First-principles data

SevenNet-l3i5 (machine-learned potential) run on MgZn3SeTe3 in Cm, neutral Te-on-Se antisite, 32-atom cell, from the pure elements finished: ΔEf = 0.47 eV
BEEF-vdW run on InGa4As5 in Cm, (010) surface, 4.1 Å film finished: CBM depth below vacuum = 3.86 eV
GGA-PBEsol run on Ta3Pt4, (110) film, about 7 Å thick, with Ti for the outermost Ta finished: nearest-neighbor distance averaged over all atoms = 2.591 Å, vertical height h between the lowest and highest atoms = 4.670 Å, distance from a substituted site to the nearest host atom in the film = 2.511 Å
HSE run on ZrPd14In in P4/mmm, No. 123, neutral antisite zirconium on the palladium sublattice (Zr_Pd) (site 2 of 5), supercell size: 32 atoms finished: mean density of states in a window of roughly ±0.4 eV centred on EF = 0.494 states/eV per atom
HSE run on Ca2LaCu4Ga2 in C2/m, (110) surface, 7.8 Å film finished: calculated band gap Eg = 0.00 eV
r²SCAN run on Ta2PtAl3 in P63/mmc, No. 194, (10-10) facet, 8.9 Å thick film finished: nearest-neighbor distance averaged over all atoms = 2.598 Å, film thickness t from the outermost nuclear positions = 7.768 Å, separation of the closest pair of atoms = 2.396 Å
GGA-PBEsol run on Pt3SeS5, antimony atom occupying a platinum lattice site (Sb_Pt) (next to 6 S) in a sheet, site fraction 1/9 finished: total magnetization of the cell = 1 Bohr magnetons, maximum site-projected spin moment = 0.099 Bohr magnetons
r²SCAN run on Co3NiCu3 in I4mm, No. 107, (100) facet, 5.0 Å thick film finished: mean density of states in a window of roughly ±0.2 eV centred on EF = 0.685 states/eV per atom, spin polarization near the Fermi level = -50.26 %, maximum site-projected spin moment = 2.080 Bohr magnetons
r²SCAN run on HfTe in P-6m2, No. 187, neutral antisite hafnium on the tellurium sublattice (Hf_Te), in the tellurium-rich limit, using a cell of 36 atoms finished: ΔEf = 6.32 eV
HSE run on Ni4AgIn in F-43m, No. 216, gold atom occupying a nickel lattice site (Au_Ni), site fraction 1/16 (remark: not the ground state; doubtful) finished: mean density of states in a window of roughly ±0.4 eV centred on EF = 0.622 states/eV per atom
r²SCAN run on SrPdAuSi2 in I-4m2, No. 119, (100) facet, 6.5 Å thick film finished: surface energy σ = 1.02 J/m²
WC run on Y3GeTe2 in P-3m1, No. 164, neutral boron interstitial (B_i), supercell size: 24 atoms finished: mean density of states in a window of roughly ±0.4 eV centred on EF = 0.379 states/eV per atom
LDA run on OsTlCl6 in R-3m, neutral Tl vacancy, 32-atom cell, from the pure elements (remark: doubtful: it includes the strain energy of another functional's geometry) finished: ΔEf = 2.45 eV
r²SCAN run on Mo6Ag in Fmmm, (010) surface, 10.9 Å film finished: mean density of states in a window of roughly ±0.2 eV centred on EF = 0.689 states/eV per atom
DD-PBE0 run on α-Ga2O3 in R-3c, Ni substituting for Ga, 1 in 28 (remark: doubtful: the run may have ended in a false, metastable or unconverged electronic or spin state) finished: calculated max. energy gap near EF = 3.434 eV, calculated highest occupied to lowest unoccupied eigenvalue gap = 0.000 eV, total magnetization of the cell = 1 Bohr magnetons, maximum site-projected spin moment = 1.272 Bohr magnetons; vs experimental value: undoped Ga2O3 (α, corundum, R-3c): band gap 5.1 eV
r²SCAN run on ordered Ba0.5Sr0.5Te in R3m, No. 160, neutral tellurium vacancy (V_Te) (site 2 of 2), supercell size: 28 atoms (remark: doubtful: the moment doesn't fit the electron count, so bands are partly filled on this k-mesh) finished: total magnetization of the cell = 0.750 Bohr magnetons, maximum site-projected spin moment = 0.020 Bohr magnetons
HSE run on Mg12In3Bi in P4/mmm, No. 123 (remark: doubtful) finished: mean density of states in a window of roughly ±0.4 eV centred on EF = 0.331 states/eV per atom
HSE run on TiMo2NbSe8 in Pmm2, No. 25, tellurium atom occupying a selenium lattice site (Te_Se) (next to 1 Mo and 2 Ti), site fraction 1/16 finished: mean density of states in a window of roughly ±0.4 eV centred on EF = 0.405 states/eV per atom
GGA-PBEsol run on CrMnCoSi in F-43m (remark: doubtful) finished: C12 = 178.7 GPa, C44 = 145.7 GPa, maximum site-projected spin moment = 2.411 Bohr magnetons, isotropic Poisson ratio (VRH) = 0.296, polycrystalline longitudinal sound velocity = 7.005 km s⁻¹, transverse sound velocity vt of the polycrystalline aggregate = 3.773 km s⁻¹
r²SCAN run on tetragonal strontium hafnium oxide in I4/mcm, No. 140, magnesium atom occupying a strontium lattice site (Mg_Sr), site fraction 1/6 (remark: doubtful: the cell's symmetry or starting geometry may have kept it from a lower structure) finished: average nearest-neighbor distance at the 8-coordinate dopant site = 2.589 Å
PET-OMat-S (machine-learned potential) run on Rh3Cu7 in C2/m, No. 12 finished: G_VRH = 50.98 GPa, Young's modulus E in the Hill approximation = 139.1 GPa, isotropic Poisson ratio (VRH) = 0.364, polycrystalline longitudinal sound velocity = 4.899 km s⁻¹, transverse sound velocity vt of the polycrystalline aggregate = 2.268 km s⁻¹, Debye temperature from elastic constants = 326.6 K
GGA-PBEsol run on YRu2Ga2C in P4/mmm, No. 123, iron atom occupying a ruthenium lattice site (Fe_Ru), site fraction 1/8 finished: mean density of states in a window of roughly ±0.4 eV centred on EF = 0.477 states/eV per atom
GGA-PBEsol run on ScRu3Sn2 in P-3m1, No. 164, neutral ruthenium vacancy (V_Ru) (next to 6 Ru, 1 Sc and 7 Sn), supercell size: 36 atoms (remark: doubtful) finished: mean density of states in a window of roughly ±0.4 eV centred on EF = 0.446 states/eV per atom
r2SCAN+D3(BJ)-ATM+SOC run on PtPd4 in I4/m, (110) surface, 13.0 Å film (remark: doubtful: it includes the strain energy of another functional's geometry) finished: surface energy σ = 2.11 J/m²